{"compound": "Ru2PtGa3", "space_group": "P4/mmm", "method": "HSE06", "DOS within ~0.4 eV of EF [states/eV per atom]": 0.253}
{"compound": "AgSnBi", "space_group": "F-43m", "method": "BLYP", "DOS within ~0.4 eV of EF [states/eV per atom]": 0.470}
{"compound": "VFe4Al3", "space_group": "P4/mmm", "method": "optB86b-vdW", "DOS within ~0.4 eV of EF [states/eV per atom]": 0.824, "largest local magnetic moment (spin contribution) [μB]": 0.673}
{"compound": "Ti-Ta-Ru-Al compound Ti2TaRu6Al3", "space_group": "P-3m1", "system": "neutral Ti vacancy, simulation box of 36 atoms", "method": "HSE06", "DOS within ~0.4 eV of EF [states/eV per atom]": 0.481}
{"compound": "L12 Pt3In", "space_group": "Pm-3m", "system": "Ta substituting for In, 1 in 8", "method": "AM05", "DOS within ~0.4 eV of EF [states/eV per atom]": 0.620}
{"compound": "IrLaSiN", "space_group": "P4/nmm", "system": "C incorporated on the N sublattice, 1-in-8 replacement", "method": "HSE12s+SOC", "DOS within ~0.4 eV of EF [states/eV per atom]": 0.248}
{"compound": "Zr3HfSeTe7", "space_group": "Pm", "system": "S incorporated on the Te sublattice (site 5 of 7), 1-in-14 replacement", "method": "optB88-vdW", "DOS within ~0.4 eV of EF [states/eV per atom]": 0.252}
{"compound": "2H-NbS2", "space_group": "P63/mmc", "method": "vdW-DF2", "DOS within ~0.4 eV of EF [states/eV per atom]": 0.751}
{"compound": "Ca-Ir-Pd-Ga compound Ca2IrPd3Ga4", "space_group": "P-4m2", "system": "neutral Ir interstitial, simulation box of 30 atoms", "method": "HSE06", "DOS within ~0.4 eV of EF [states/eV per atom]": 0.317}
{"compound": "Zr2RuSi2", "space_group": "Immm", "method": "PBEsol", "DOS within ~0.4 eV of EF [states/eV per atom]": 0.594}
{"compound": "Y-Ir-Ga compound Y2Ir3Ga", "space_group": "R-3m", "system": "Al incorporated on the Ga sublattice, 1-in-4 replacement", "method": "HSE06", "DOS within ~0.4 eV of EF [states/eV per atom]": 0.436}
{"compound": "Ag-Zn-In compound Ag3Zn3In", "space_group": "P63/m", "method": "SG4", "DOS within ~0.4 eV of EF [states/eV per atom]": 0.247}
{"compound": "Ca-Pt-In compound CaPtIn6", "space_group": "P4/mmm", "method": "optPBE-vdW", "DOS within ~0.4 eV of EF [states/eV per atom]": 0.370}
{"compound": "CaCu2Ge (calcium copper germanide)", "space_group": "P63/mmc", "system": "neutral interstitial B, simulation box of 32 atoms", "method": "HSE06", "DOS within ~0.4 eV of EF [states/eV per atom]": 0.250}
{"compound": "Ba2Rh3PdSb4 (barium rhodium palladium antimonide)", "space_group": "P-4m2", "method": "PBEsol", "DOS within ~0.4 eV of EF [states/eV per atom]": 0.637}
{"compound": "Hf2Si", "space_group": "I4/mcm", "system": "Na substituting for Hf, 1 in 16", "method": "LDA", "DOS within ~0.4 eV of EF [states/eV per atom]": 0.638}
{"compound": "BaPdCuSi (barium palladium copper silicide)", "space_group": "R3m", "system": "Ag incorporated on the Cu sublattice, 25% Ag doping", "method": "PBEsol", "DOS within ~0.4 eV of EF [states/eV per atom]": 0.489}
{"compound": "TaTi2SnSe8", "space_group": "P3m1", "system": "neutral Se vacancy (site 2 of 8), 36-atom cell", "method": "r2SCAN+D3(BJ)", "DOS within ~0.4 eV of EF [states/eV per atom]": 0.353}
{"compound": "Sc-Zr-Ga compound Sc3ZrGa12", "space_group": "P4/mmm", "system": "neutral Ga vacancy (site 2 of 5), simulation box of 32 atoms", "method": "PBEsol", "remark": "doubtful", "DOS within ~0.4 eV of EF [states/eV per atom]": 0.346}
{"compound": "HfTi3Al2C2 (hafnium titanium aluminum carbide)", "space_group": "P3m1", "method": "r2SCAN+SOC", "DOS within ~0.4 eV of EF [states/eV per atom]": 0.353}
{"compound": "Co-Cu-Sn compound CoCu5Sn6", "space_group": "R-3", "method": "r2SCAN", "DOS within ~0.4 eV of EF [states/eV per atom]": 0.437}
{"compound": "Mg3Y3IrAgCu", "space_group": "P3", "method": "LDA", "DOS within ~0.4 eV of EF [states/eV per atom]": 0.766}
{"compound": "Ba4ScNb3O12 (barium scandium niobium oxide)", "space_group": "Im-3m", "system": "neutral interstitial B, simulation box of 40 atoms", "method": "HSE06", "DOS within ~0.4 eV of EF [states/eV per atom]": 0.166}
{"compound": "Ga8AgCu3V2Zr2", "space_group": "Fmm2", "method": "PBEsol", "DOS within ~0.4 eV of EF [states/eV per atom]": 0.587, "ΔE_mix vs. P4mm ZrVCu2Ga4 and P4mm ZrVAg2Ga4 [meV/atom]": 15.09}
{"compound": "Au-Cu-Bi compound Au8Cu4Bi", "space_group": "C2/m", "system": "neutral Au vacancy (site 1 of 4), simulation box of 26 atoms", "method": "PBEsol", "DOS within ~0.4 eV of EF [states/eV per atom]": 0.356}
{"compound": "Hf4N (hafnium nitride)", "space_group": "Cmmm", "method": "HSE06", "DOS within ~0.4 eV of EF [states/eV per atom]": 0.329}
{"compound": "Co5Ge", "space_group": "Cmmm", "system": "neutral Co vacancy (site 1 of 3), 36-atom cell", "method": "HSE06", "DOS within ~0.4 eV of EF [states/eV per atom]": 0.334, "spin polarization P close to the Fermi level [%]": -28.28, "total magnetization of the cell [μB]": 49.81, "largest local magnetic moment (spin contribution) [μB]": 1.907}
{"compound": "MgSc3O (magnesium scandium oxide)", "space_group": "Pm-3m", "method": "LDA", "DOS within ~0.4 eV of EF [states/eV per atom]": 0.726}
{"compound": "Nb3Mo13", "space_group": "Amm2", "system": "Re substituting for Mo (site 6 of 7), 1 in 26", "method": "r2SCAN", "DOS within ~0.4 eV of EF [states/eV per atom]": 0.522}
{"compound": "TiRh3", "space_group": "Pm-3m", "method": "optPBE-vdW", "DOS within ~0.4 eV of EF [states/eV per atom]": 0.936}
{"compound": "Mg-La-Zn compound Mg2LaZn3", "space_group": "P6/mmm", "method": "vdW-DF2", "DOS within ~0.4 eV of EF [states/eV per atom]": 0.549}
{"compound": "Sr-Ni-Zn compound SrNi2Zn3", "space_group": "P6/mmm", "method": "HSE06", "DOS within ~0.4 eV of EF [states/eV per atom]": 0.390}